Computed values

* cubic Mo3Cu (space group Pm-3n): PET-OMAD-S (machine-learned potential) shear modulus (VRH average) 98.67 GPa, E_Hill 259.1 GPa, elastic constant C11 423.4 GPa, elastic constant C12 134.6 GPa, elastic constant C44 76.15 GPa, Poisson's ratio (Hill) 0.313
* hexagonal Co3Mn (space group P-6m2): SevenNet-0 (machine-learned potential) shear modulus (VRH average) 94.52 GPa, E_Hill 246.4 GPa, elastic constant C11 411.9 GPa, elastic constant C12 240.4 GPa, elastic constant C13 88.24 GPa, elastic constant C33 298.6 GPa
* ScCu5Au4 (space group C2/m): SevenNet-0 (machine-learned potential) shear modulus (VRH average) 22.64 GPa, E_Hill 64.04 GPa, Poisson's ratio (Hill) 0.414, polycrystalline longitudinal elastic wave velocity v_l 3.518 km/s, S-wave velocity of the polycrystalline material 1.347 km/s, elastic Debye temperature θ_D 183.2 K
* trigonal RuCoPbO6 (space group P312): PET-OMat-S (machine-learned potential) shear modulus (VRH average) 46.68 GPa, E_Hill 115.9 GPa, elastic constant C11 205.4 GPa, elastic constant C12 88.40 GPa, elastic constant C13 35.25 GPa, elastic constant C33 68.23 GPa
* orthorhombic Zn2Ge2PAs3 (space group Amm2): PET-OMat-S (machine-learned potential) shear modulus (VRH average) 30.62 GPa, E_Hill 78.08 GPa, maximum phonon frequency at Γ (simulation cell) 342.5 cm^-1, configurational energy (C2 ordering taken as zero) 53.71 meV atom⁻¹, Poisson's ratio (Hill) 0.275, polycrystalline longitudinal elastic wave velocity v_l 4.529 km/s
* rhombohedral CaZnCdWO6 (space group R3): MACE-MPA-0 (machine-learned potential) shear modulus (VRH average) 47.80 GPa, E_Hill 125.2 GPa, elastic constant C11 197.7 GPa, elastic constant C12 88.83 GPa, elastic constant C13 70.80 GPa, elastic constant C33 147.9 GPa
* tetragonal Na2H4GaO4Cl (space group P4/nmm): MACE-MPA-0+D3(BJ) (machine-learned potential) shear modulus (VRH average) 13.41 GPa, E_Hill 34.97 GPa, elastic constant C11 40.20 GPa, elastic constant C12 20.11 GPa, elastic constant C13 25.02 GPa, elastic constant C33 49.56 GPa
* monoclinic PbGeBr4 (space group P2/m): LDA shear modulus (VRH average) 10.75 GPa, E_Hill 27.74 GPa, Poisson's ratio (Hill) 0.291
* BaPbSc4O8 (space group F-43m): SevenNet-0 (machine-learned potential) shear modulus (VRH average) 21.48 GPa, E_Hill 60.71 GPa, elastic constant C11 132.5 GPa, elastic constant C12 107.9 GPa, elastic constant C44 31.22 GPa, Poisson's ratio (Hill) 0.413
* BaTiSe3 (space group P3m1): SevenNet-l3i5 (machine-learned potential) shear modulus (VRH average) 9.61 GPa, E_Hill 27.04 GPa, elastic constant C11 59.83 GPa, elastic constant C12 48.38 GPa, elastic constant C13 40.15 GPa, elastic constant C33 58.13 GPa
* monoclinic Au2HgSiS3Se (space group Cm): MACE-MPA-0 (machine-learned potential) (remark: doubtful: it relaxed to a cell whose proportions differ from the given one's by over 8%) shear modulus (VRH average) 7.67 GPa, E_Hill 20.52 GPa, Poisson's ratio (Hill) 0.339, polycrystalline longitudinal elastic wave velocity v_l 2.186 km/s, S-wave velocity of the polycrystalline material 1.080 km/s, elastic Debye temperature θ_D 123.1 K
* Sn (space group P63/mmc): GFN1-xTB (tight binding) shear modulus (VRH average) 18.81 GPa, E_Hill 50.94 GPa, elastic constant C11 84.26 GPa, elastic constant C12 46.85 GPa, elastic constant C13 42.96 GPa, elastic constant C33 89.98 GPa; vs experimental value: Sn (I41/amd): shear modulus = 20 GPa; Sn (tetragonal (white tin), I41/amd): Young's modulus = 53 GPa
* monoclinic C3H9IPb (space group P2_1/m): PET-OMAD-S+D3(BJ) (machine-learned potential) shear modulus (VRH average) 5.27 GPa, E_Hill 12.92 GPa, Poisson's ratio (Hill) 0.226
* Ca4Cu8SnGeAs6 (space group I-42m): PET-OMAD-S (machine-learned potential) shear modulus (VRH average) 32.11 GPa, E_Hill 85.18 GPa, elastic constant C11 122.7 GPa, elastic constant C12 54.50 GPa, elastic constant C13 60.32 GPa, elastic constant C33 143.0 GPa
* rhombohedral MgZn6S6Se (space group R3m): PET-OMat-S+D3(BJ) (machine-learned potential) shear modulus (VRH average) 29.32 GPa, E_Hill 77.34 GPa, elastic constant C11 119.4 GPa, elastic constant C12 50.55 GPa, elastic constant C13 42.89 GPa, elastic constant C33 129.7 GPa
* monoclinic RbLiAg2Se2 (space group C2/m): PET-OMat-S (machine-learned potential) shear modulus (VRH average) 5.93 GPa, E_Hill 14.84 GPa, Poisson's ratio (Hill) 0.252, polycrystalline longitudinal elastic wave velocity v_l 2.157 km/s, S-wave velocity of the polycrystalline material 1.242 km/s, elastic Debye temperature θ_D 127.3 K
* CsRbHg2SbP (space group P-3m1): AM05 shear modulus (VRH average) 16.40 GPa, E_Hill 41.09 GPa, elastic constant C11 71.49 GPa, elastic constant C12 29.53 GPa, elastic constant C13 11.09 GPa, elastic constant C33 31.63 GPa
* NpN (space group Fm-3m): r²SCAN (remark: doubtful) shear modulus (VRH average) 46.09 GPa, E_Hill 127.0 GPa, elastic constant C11 307.6 GPa, elastic constant C12 104.9 GPa, elastic constant C44 25.46 GPa, Poisson's ratio (Hill) 0.377
* tetragonal Ag7Cu (space group P4/mmm): MACE-MPA-0 (machine-learned potential) shear modulus (VRH average) 27.36 GPa, E_Hill 74.20 GPa, elastic constant C11 129.4 GPa, elastic constant C12 49.87 GPa, elastic constant C13 78.05 GPa, elastic constant C33 101.5 GPa
* tetragonal FeSnAl (space group I4mm): PET-OMat-S (machine-learned potential) shear modulus (VRH average) 42.37 GPa, E_Hill 111.4 GPa, elastic constant C11 146.5 GPa, elastic constant C12 95.07 GPa, elastic constant C13 81.31 GPa, elastic constant C33 109.6 GPa
* monoclinic In5GaSe6 (space group Cm): PET-OMAD-S+D3(BJ) (machine-learned potential) shear modulus (VRH average) 17.44 GPa, E_Hill 44.95 GPa, Poisson's ratio (Hill) 0.289
* trigonal Ta4Mo2C3 (space group P3m1), on the lattice of Ta4Cr2C3: PET-OMat-S (machine-learned potential) shear modulus (VRH average) 143.1 GPa, E_Hill 375.4 GPa, elastic constant C11 538.8 GPa, elastic constant C12 189.6 GPa, elastic constant C13 240.4 GPa, elastic constant C33 582.6 GPa
* trigonal CaMnWO6 (space group P312): GGA-PBEsol shear modulus (VRH average) 53.21 GPa, E_Hill 138.1 GPa, elastic constant C11 251.8 GPa, elastic constant C12 112.7 GPa, elastic constant C13 67.98 GPa, elastic constant C33 119.6 GPa
* tetragonal AgIn3P2Se2 (space group P-4m2): MACE-MPA-0 (machine-learned potential) shear modulus (VRH average) 17.37 GPa, E_Hill 46.77 GPa, elastic constant C11 82.03 GPa, elastic constant C12 27.27 GPa, elastic constant C13 42.63 GPa, elastic constant C33 66.94 GPa
* cubic Ir7In (space group Fm-3m): BLYP shear modulus (VRH average) 127.2 GPa, E_Hill 327.7 GPa, elastic constant C11 379.4 GPa, elastic constant C12 196.1 GPa, elastic constant C44 158.5 GPa, Poisson's ratio (Hill) 0.288
* cubic perovskite LiTaO3: r²SCAN shear modulus (VRH average) 113.3 GPa, E_Hill 288.9 GPa, elastic constant C11 485.2 GPa, elastic constant C12 78.22 GPa, elastic constant C44 74.94 GPa; vs experimental value: LiTaO3 (R3c): Young's modulus = 200 GPa (approximate value); LiTaO3 (trigonal, R3c): shear modulus = 92.02 GPa (298 K, Hill average of single-crystal elastic constants)
* rhombohedral Ta2W4Mo (space group R-3m): PET-OMat-S (machine-learned potential) shear modulus (VRH average) 105.8 GPa, E_Hill 279.5 GPa, elastic constant C11 397.9 GPa, elastic constant C12 189.5 GPa, elastic constant C13 197.0 GPa, elastic constant C33 382.8 GPa
* orthorhombic MgP2 (space group Cmce): GGA-PBEsol shear modulus (VRH average) 41.47 GPa, E_Hill 103.2 GPa, Poisson's ratio (Hill) 0.245, polycrystalline longitudinal elastic wave velocity v_l 6.882 km/s, S-wave velocity of the polycrystalline material 4.000 km/s
* orthorhombic PdCoAuIn (space group Pmmm): PET-OMat-S (machine-learned potential) shear modulus (VRH average) 40.83 GPa, E_Hill 110.2 GPa, Poisson's ratio (Hill) 0.349, polycrystalline longitudinal elastic wave velocity v_l 3.792 km/s, S-wave velocity of the polycrystalline material 1.824 km/s, elastic Debye temperature θ_D 241.6 K
* monoclinic SrCaPd2Cd4Si2 (space group C2): PET-OMAD-S (machine-learned potential) shear modulus (VRH average) 21.29 GPa, E_Hill 57.70 GPa, Poisson's ratio (Hill) 0.355, polycrystalline longitudinal elastic wave velocity v_l 3.767 km/s, S-wave velocity of the polycrystalline material 1.786 km/s, elastic Debye temperature θ_D 216.6 K
* monoclinic Ge5Si4C3 (space group Pm): SevenNet-0 (machine-learned potential) shear modulus (VRH average) 27.66 GPa, E_Hill 72.28 GPa, Poisson's ratio (Hill) 0.306, polycrystalline longitudinal elastic wave velocity v_l 4.851 km/s, S-wave velocity of the polycrystalline material 2.563 km/s, elastic Debye temperature θ_D 333.0 K
* monoclinic Co2Ag3Al2 (space group C2/m): EAM (force field) (remark: doubtful: it relaxed to a cell whose proportions differ from the given one's by over 8%) shear modulus (VRH average) 43.84 GPa, E_Hill 118.1 GPa, Poisson's ratio (Hill) 0.347, polycrystalline longitudinal elastic wave velocity v_l 4.931 km/s, S-wave velocity of the polycrystalline material 2.384 km/s, elastic Debye temperature θ_D 321.8 K